DFT results

We ran transition-state theory on rev-vdW-DF2//r2SCAN+rVV10 on H2O adsorbed on a full inhibitor layer of butanoic acid (bound by nPrCOOH + OH* → C4H7O2* + H2O; 3.4 per nm²) on a-SiO₂ slab with 4.1 surface OH per nm² (lateral cell area: 1.45 nm²) (remark: r2SCAN+rVV10 missed its lab check on layers' densities and losses; one patch of a glass that a learned potential made; the slab has a lower form) and found that its Arrhenius E_a for molecular desorption at 250 °C is 0.35 eV, its log10 k_des (k_des in s⁻¹) for desorption of the intact molecule at 150 °C is 11.9 and its log10 k_des (k_des in s⁻¹) for desorption of the intact molecule at 250 °C is 12.7.
We ran transition-state theory on r2SCAN+rVV10 on the reaction Ru(CO)3(dmbd·H)* + H2 → Ru(CO)2(dmbd·H)(H2)* + CO on TiN(111), with a full layer of O in the places of the next N, and H on one O in three, carrying the product of O-H* + Ru(dmbd)(CO)3 → O-Ru(CO)3(dmbd·H)* (surface cell area 0.93 nm², p = 10 Pa) (remark: not checked against measurements; a structure isn't fully relaxed; includes a rearrangement of the surface) and found that its log10 of the site-normalized net reaction rate in s⁻¹ at 150 °C, with competing channels neglected is -3.5, its log10 of the site-normalized net reaction rate in s⁻¹ at 250 °C, with competing channels neglected is -2.1, its log10 of the site-normalized net reaction rate in s⁻¹ at 350 °C, with competing channels neglected is -1.2 and its log10 of the site-normalized net reaction rate in s⁻¹ at 450 °C, with competing channels neglected is -0.5.
When the reaction Ru(CO)3(tmm·H)* + H2 → RuH(CO)3* + tmm·H2 on Si(100)-(2×1), with one H on each dimer atom, carrying the product of Si-H* + Ru(tmm)(CO)3 → Si-Ru(CO)3(tmm·H)* (lateral cell area: 1.18 nm²) is calculated with optB88-vdW//r2SCAN+rVV10 (remark: not checked against measurements; the precursor's own reaction is doubtful), the activation barrier from the adsorbed state is 1.27 eV, the TS energy relative to separated reactants is 1.22 eV, the final-state energy with products adsorbed, relative to reactants at infinite separation is -0.38 eV, the overall energy change of reaction from isolated reactants to isolated products is 0.73 eV and the desorption energy of the gaseous by-product is 1.11 eV.
We ran optB88-vdW//r2SCAN+rVV10 on MoCl5 adsorbed on a full inhibitor layer of (dimethylamino)trimethylsilane (bound by SiMe3(NMe2) → SiC5H14N* + ½ H2; 1.9 per nm²), less one molecule per cell, on clean Cu(110) (lateral cell area: 1.08 nm²) (remark: not checked against measurements; the inhibitors move aside, over an unknown barrier) and found that its adsorption energy of the intact molecule, negative when bound is -4.10 eV.
We ran transition-state theory on r2SCAN+rVV10 on the reaction HfCl4 → HfCl3* + Cl* at a full inhibitor layer of butanethiol (bound by BuSH → C4H9S* + ½ H2; 6.1 per nm²) on bare W(110) (1.48 nm² cell, gas at 10 Pa) (remark: not checked against measurements; from a constrained structure, not a true saddle; the top may be a constrained point on the way into the layer; with estimated vibrations) and found that its activation energy for reaction out of the adsorbed state from the Arrhenius equation at 250 °C is 3.71 eV, its log10 of the attempt frequency for reaction from the adsorbed state in s⁻¹ at 250 °C is 11.6, its log10 of the first-order rate constant for reaction of the adsorbed species, in s⁻¹, at 250 °C is -24.1 and its base-10 logarithm of the reactive sticking coefficient, 250 °C is -38.7.
We ran transition-state theory on optB88-vdW//r2SCAN+rVV10 on the reaction CoCp2 → C10H9Co* + H* (by C-H scission; CoCp2 = bis(cyclopentadienyl)cobalt) at a full inhibitor layer of (dimethylamino)trimethylsilane (bound by SiMe3(NMe2) → SiC5H14N* + ½ H2; 1.9 per nm²), less one molecule per cell, on bare Ru(0001) (1.57 nm² cell, gas at 10 Pa) (remark: not checked against measurements; an unconfirmed saddle; assumes that the H is carried off; with estimated vibrations) and found that its log10 of the site-normalized net reaction rate in s⁻¹ at 150 °C, with competing channels neglected is 4.3, its log10 of the site-normalized net reaction rate in s⁻¹ at 250 °C, with competing channels neglected is 4.2 and its log10 of the site-normalized net reaction rate in s⁻¹ at 350 °C, with competing channels neglected is 4.2.
We ran transition-state theory on ωB97M-V//r2SCAN+rVV10 on the reaction Mo(CO)6 → Mo(CO)5* + CO on Ge(100)-(2×1):H with one H per dimer atom (surface cell area 1.28 nm², p = 10 Pa) (remark: r2SCAN+rVV10 missed its lab check on sticking probabilities) and found that its log10 of the site-normalized net reaction rate in s⁻¹ at 150 °C, with competing channels neglected is -9.1, its log10 of the site-normalized net reaction rate in s⁻¹ at 250 °C, with competing channels neglected is -7.2, its log10 of the site-normalized net reaction rate in s⁻¹ at 350 °C, with competing channels neglected is -5.8 and its log10 of the site-normalized net reaction rate in s⁻¹ at 450 °C, with competing channels neglected is -4.9.
We ran transition-state theory on rev-vdW-DF2//r2SCAN+rVV10 on the reaction MoCl5 → MoCl4* + Cl* at a full inhibitor layer of butanal (bound by butanal → C4H7O* + ½ H2; 6.1 per nm²) on bare Co(0001) (1.47 nm² cell, gas at 10 Pa) (remark: not checked against measurements; a product has no bond to the surface, and might desorb; an unconfirmed saddle; the inhibitors move aside, over an unknown barrier; with estimated vibrations) and found that its common logarithm of the rate coefficient for the reverse process (per second) at 400 °C is -3.6.
We ran transition-state theory on r2SCAN+rVV10 on HfCl4 adsorbed on a full inhibitor layer of 3-hexyne (bound by hexyne → C6H9* + ½ H2; 3.2 per nm²), less one molecule per cell, on bare cubic TaN(100), distorted (lateral cell area: 1.54 nm²) (remark: not checked against measurements; it binds more strongly between the inhibitors; its electronic state is in doubt; the ideal slab's distortion is peculiar to this cell; with estimated vibrations) and found that its Arrhenius E_a for molecular desorption at 250 °C is 1.11 eV, its log10 of the prefactor of molecular desorption in s⁻¹ at 250 °C is 18.0, its log10 k_des (k_des in s⁻¹) for desorption of the intact molecule at 150 °C is 4.8, its log10 k_des (k_des in s⁻¹) for desorption of the intact molecule at 250 °C is 7.3 and its log10 k_des (k_des in s⁻¹) for desorption of the intact molecule at 350 °C is 9.0.
We ran HSE06-D3(BJ)//r2SCAN+rVV10 on the reaction GeCl4 → GeCl3* + Cl* on hydrogen-passivated Si₀.₅Ge₀.₅(100)-(2×1) surface with a single H on every dimer atom (lateral cell area: 1.22 nm²) (remark: not checked against measurements; one random arrangement of the alloy; other bonds change too) and found that its final-state energy with products adsorbed, relative to reactants at infinite separation is -0.89 eV.
We ran r2SCAN+rVV10 on the reaction Ru(tmm)(CO)3 → RuC7H6O3* (in which its C bonds to the surface's O; Ru(tmm)(CO)3 = tricarbonyl(trimethylenemethane)ruthenium) on unpassivated a-Al₂O₃ slab without adsorbates (lateral cell area: 1.11 nm²) (remark: one patch of a glass that a learned potential made) and found that its partial charge of the reacting Ru atom at the transition state from Bader analysis is 0.86 e.
When the initial uptake of RuO4 with no inhibitor on hydrogen-terminated germanium (100) (2×1, one hydrogen per dimer atom) compared to amorphous SiO₂ with 4.1 OH groups per square nanometer (p_precursor = 10 Pa) is calculated with transition-state theory on optB88-vdW//r2SCAN+rVV10 (no better than guessing on published processes) (remark: r2SCAN+rVV10 missed its lab check on sticking probabilities; first steps on ideal surfaces, not a film's selectivity; one patch of a glass that a learned potential made; the limits are for a further step that takes 1 s or no time; the slab has a lower form; this approach missed its lab check on selectivity), the lower bound on log10 of the ratio of the uptake rate on H-terminated Ge to that on SiO₂ at 150 °C is 10.1, the lower bound on log10 of the ratio of the uptake rate on H-terminated Ge to that on SiO₂ at 250 °C is 9.0, the lower bound on log10 of the ratio of the uptake rate on H-terminated Ge to that on SiO₂ at 350 °C is 8.1, the high end of the range of log10(rate of uptake on Ge with H termination / rate on SiO₂) at 150 °C is 22.2, the high end of the range of log10(rate of uptake on Ge with H termination / rate on SiO₂) at 250 °C is 21.0 and the high end of the range of log10(rate of uptake on Ge with H termination / rate on SiO₂) at 350 °C is 20.2.
We ran transition-state theory on optB88-vdW//r2SCAN+rVV10 on the reaction O-H* + MoO2Br2 → O-MoO2Br* + HBr on amorphous RuO₂ film on Ru(0001) bearing 3.8 OH/nm² (model of the native oxide on Ru) (surface cell area 1.57 nm², p = 10 Pa) (remark: r2SCAN+rVV10 missed its lab check on sticking probabilities; includes a change of the surface's moments; its electronic state is in doubt; one patch of a glass that a learned potential made; the adsorbed molecule has a nearly broken bond) and found that its activation energy for reaction out of the adsorbed state from the Arrhenius equation at 250 °C is 0.83 eV and its log10 of the first-order rate constant for reaction of the adsorbed species, in s⁻¹, at 250 °C is 5.6.
We ran rev-vdW-DF2//r2SCAN+rVV10 on the reaction Ru(cymene)* + H2 → RuH(cymene)* + H* (with that H on an atom that held the fragment) on amorphous MoO3 with 4.1 OH per nm² (a model of molybdenum's native oxide), carrying the product of Ru(cymene)(chd) → Ru(cymene)* + chd (lateral cell area: 1.46 nm²) (remark: not checked against measurements; a lower path may exist; from a constrained structure, not a true saddle; one patch of a glass that a learned potential made; the precursor's own reaction is doubtful) and found that its TS energy relative to separated reactants is 0.02 eV.
We ran transition-state theory on HSE06-D3(BJ)//r2SCAN+rVV10 on the reaction O-H* + Si2H6 → O-SiH2(SiH3)* + H2 on a-HfO₂ slab with 6.7 surface OH per nm² (surface cell area 1.19 nm², p = 10 Pa) (remark: r2SCAN+rVV10 missed its lab check on sticking probabilities; one patch of a glass that a learned potential made) and found that its activation energy for reaction out of the adsorbed state from the Arrhenius equation at 250 °C is 0.69 eV, its log10 of the first-order rate constant for reaction of the adsorbed species, in s⁻¹, at 250 °C is 4.1, its common logarithm of the rate coefficient for the reverse process (per second) at 250 °C is 4.5 and its base-10 logarithm of the reactive sticking coefficient, 250 °C is -4.6.
When the reaction Mo(CO)3(cht·H)* + H2 → Mo(CO)2(cht·H)(H2)* + CO on amorphous WO3 with 4.1 OH per nm² (a model of tungsten's native oxide), carrying the product of O-H* + Mo(cht)(CO)3 → O-Mo(CO)3(cht·H)* (lateral cell area: 1.46 nm²) is calculated with ωB97M-V//r2SCAN+rVV10 (remark: not checked against measurements; one patch of a glass that a learned potential made; the precursor's own reaction is doubtful), the overall energy change of reaction from isolated reactants to isolated products is 0.56 eV.